First-principles data

Crystal; Symmetry; Functional; Remark; Energy of mixing ΔE_mix (reference states: ScO₂ and ScS₂, both in space group C2/m) [meV per atom]
ScSO; Cm; HSE06; doubtful: it includes the strain energy of another functional's geometry; 104.4